unmodified RuAl (110) surface, ordered monolayer of the amine C18H39N (R-NH2 → RNH2*, R = octadecyl), 2-molecule cell, 3.19 molecules/nm² by rev-vdW-DF2 (remark: not checked against measurements; r2SCAN+rVV10's magnetism here may be an artefact) => reaction energy per molecule relative to the uncoated surface and gas-phase molecules (negative = favorable) -2.62 eV, ΔE_rxn per unit area (vs uncoated surface + gas, negative if exothermic) -8.3 eV/nm², work function of the bare surface 4.96 eV
bare (111)-oriented gold surface, ordered monolayer of the phosphonic acid C12H11O3P (R-PO(OH)2 → RPO3H* + ½ H2, R = biphenyl-4-yl), 1-molecule cell, 3.43 molecules/nm² by BEEF-vdW on rev-vdW-DF2 geometries (remark: not checked against measurements; without the herringbone reconstruction) => reaction energy per molecule relative to the uncoated surface and gas-phase molecules (negative = favorable) -0.53 eV, work function of the bare surface 5.35 eV
unmodified TiC (100) surface, ordered monolayer of the carboxylic acid C5H10O2 (R-COOH → RCOO* + ½ H2, R = butyl), 2-molecule cell, 4.29 molecules/nm² by optB88-vdW on rev-vdW-DF2 geometries (remark: not checked against measurements) => reaction energy per molecule relative to the uncoated surface and gas-phase molecules (negative = favorable) -1.57 eV
bare (111)-oriented palladium surface, ordered monolayer of the carboxylic acid C7H6O2 (R-COOH → RCOO* + ½ H2, R = phenyl), 2-molecule cell, 5.09 molecules/nm² by r²SCAN+rVV10 on rev-vdW-DF2 geometries (remark: not checked against measurements; r2SCAN+rVV10's magnetism here may be an artefact; without spin, though the layer may be magnetic) => reaction energy per molecule relative to the uncoated surface and gas-phase molecules (negative = favorable) -0.86 eV
bare (0001)-oriented cobalt surface, ordered monolayer of the alkyne C8H6 (R-C≡CH → RCC* + ½ H2, R = phenyl), 1-molecule cell, 3.17 molecules/nm² by r²SCAN+rVV10 on rev-vdW-DF2 geometries (remark: not checked against measurements) => reaction energy per molecule relative to the uncoated surface and gas-phase molecules (negative = favorable) -2.36 eV, work function of the bare surface 5.10 eV
bare (111)-oriented iridium surface, ordered monolayer of the amine C10H6F17N (R-NH2 → RNH2*, R = 1H,1H,2H,2H-perfluorodecyl), 1-molecule cell, 2.62 molecules/nm² by rev-vdW-DF2 (remark: not checked against measurements; a thicker slab probably binds a little more strongly) => reaction energy per molecule relative to the uncoated surface and gas-phase molecules (negative = favorable) -2.02 eV, ΔE_rxn per unit area (vs uncoated surface + gas, negative if exothermic) -5.3 eV/nm²
bare (111)-oriented silver surface, ordered monolayer of the thiol C6HF5S (R-SH → RS* + ½ H2, R = pentafluorophenyl), 2-molecule cell, 3.47 molecules/nm² by BEEF-vdW on rev-vdW-DF2 geometries (remark: not checked against measurements; without the metal adatoms that real thiolates bind) => reaction energy per molecule relative to the uncoated surface and gas-phase molecules (negative = favorable) -0.69 eV
clean rutile TiO₂ (110) surface, ordered monolayer of the thiol C6HF5S (R-SH → RS* + H*, R = pentafluorophenyl, H* on a surface anion), 2-molecule cell, 2.09 molecules/nm² by rev-vdW-DF2 (remark: not checked against measurements; sensitive to the slab's thickness) => reaction energy per molecule relative to the uncoated surface and gas-phase molecules (negative = favorable) -1.29 eV, ΔE_rxn per unit area (vs uncoated surface + gas, negative if exothermic) -2.7 eV/nm²
Si(111), with one OH on each top Si atom, ordered monolayer of the aminosilane C22H49NSi (O-H* + R-SiMe2(NMe2) → O-SiMe2R* + HNMe2, R = octadecyl), 2-molecule cell, 3.13 molecules/nm² by BEEF-vdW on rev-vdW-DF2 geometries (remark: not checked against measurements) => reaction energy per molecule relative to the uncoated surface and gas-phase molecules (negative = favorable) -1.19 eV
unmodified MgO (100) surface, ordered monolayer of the amine C6H7N (R-NH2 → RNH2*, R = phenyl), 2-molecule cell, 3.25 molecules/nm² by r²SCAN+rVV10 on rev-vdW-DF2 geometries (remark: not checked against measurements) => reaction energy per molecule relative to the uncoated surface and gas-phase molecules (negative = favorable) -1.05 eV
bare wurtzite ZnO(101̄0), ordered monolayer of the alcohol C12H26O (R-OH → RO* + H*, R = dodecyl, H* on a surface anion), 2-molecule cell, 3.98 molecules/nm² by rev-vdW-DF2 (remark: not checked against measurements; protons moved, so the layer isn't quite the equation's product) => reaction energy per molecule relative to the uncoated surface and gas-phase molecules (negative = favorable) -2.31 eV, ΔE_rxn per unit area (vs uncoated surface + gas, negative if exothermic) -9.2 eV/nm²
clean rutile SnO₂ (110) surface, ordered monolayer of the thiol C11H24S (R-SH → RS* + H*, R = undecyl, H* on a surface anion), 2-molecule cell, 4.66 molecules/nm² by rev-vdW-DF2 (remark: not checked against measurements; sensitive to the slab's thickness) => reaction energy per molecule relative to the uncoated surface and gas-phase molecules (negative = favorable) -2.06 eV, ΔE_rxn per unit area (vs uncoated surface + gas, negative if exothermic) -9.6 eV/nm²